Computed values

Formula  Space group  Case  Theory  Remark  Result
rhombohedral Ni2InSbO6  No. 146  (11-20) surface plane, O termination above O, O and Ni2InSb, from the bulk band edges  r2SCAN+U  -  VBM depth below vacuum 7.4 eV
monoclinic InAsS  No. 11  (100) surface plane, S termination above In  r2SCAN+rVV10  -  perpendicular relaxation of the outermost sulfur atoms away from the slab's central plane 0.09 Å
monoclinic Sr3Si2As4  No. 15  substitutional Te impurity at the As site, site 8f at 0.24 0.43 0.25  HSE  -  E(+/0) - E_VBM 1.47 eV; E_CBM - E(+/0) 0.03 eV
alpha-lead(II) oxide  -  substitutional vanadium impurity at the Pb site, in the growth that favours it most  r2SCAN+rVV10 with HSE06 band edges  further charges may be stable  formation energy (EF = Eg/2) 2.08 eV
HfTa2P  Cmcm  (100) surface, ending in HfTa2P over HfTa2P  r²SCAN  -  perpendicular relaxation of the outermost hafnium atoms away from the slab's central plane -0.23 Å; perpendicular relaxation of the outermost tantalum atoms away from the slab's central plane -0.06 Å; perpendicular relaxation of the outermost phosphorus atoms away from the slab's central plane 0.08 Å
monoclinic HZO  No. 7  Zr vacancy, an ordered alloy  r²SCAN  v_Zr(0) can rearrange into a lower defect; the host may rearrange around v_Zr(0); the host may rearrange around v_Zr(-1); v_Zr can rearrange into a lower defect  E(0/-) - E_VBM 0.65 eV
orthorhombic Pr6N3S4Br  No. 62  (102) surface plane, S termination above 2 Pr  r²SCAN  -  perpendicular relaxation of the outermost sulfur atoms away from the slab's central plane 0.07 Å
monoclinic Cu2In2Se3S  No. 5  In antisite on the Cu site  HSE  further charges may be stable  E(2+/+) - E_VBM 0.85 eV; E_CBM - E(2+/+) 0.03 eV; E(+/0) - E_VBM 0.88 eV; E_CBM - E(+/0) 0.00 eV